Simulation summary

compound, case, method, remark, ¹⁰¹Ru Fermi-contact hyperfine parameter [MHz], b(¹⁰¹Ru) [A∥ = a + 2b] [MHz]
zinc monoxide (ZnO), "Ru replacing Zn, charge +3, spin 1/2, about Cs symmetry, nucleus: Ru with 5 O at 1.77 to 2.08 Å, part of the defect and with the most spin", HSE06 hybrid DFT, "transition-metal guests' couplings missed their lab check; the orbital term is left out, and may be large", 67.9, 33.5